First-principles data

| Crystal | Case | Method | Result | observed |
|---|---|---|---|---|
| wurtzite cadmium oxide | (10-10)-oriented surface, slab thickness = 15.5 Å | HSE06 hybrid DFT | theoretical VBM–CBM gap 1.17 eV | bulk CdO (Fm-3m): optical gap 2.5 eV (direct) |
| zinc-blende Si0.5Ge0.5 | (110)-oriented surface, H-capped slab of thickness 7.8 Å | DFT (PBE) | ionization energy 4.61 eV | - |